Simulation summary

## CdGeSe<sub>2</sub> (P-6m2)
rVV10 results
volume: 31.5 Å³/atom

## AlB<sub>2</sub>P<sub>3</sub> (Cmcm)
rev-vdW-DF2 results
volume: 17.9 Å³/atom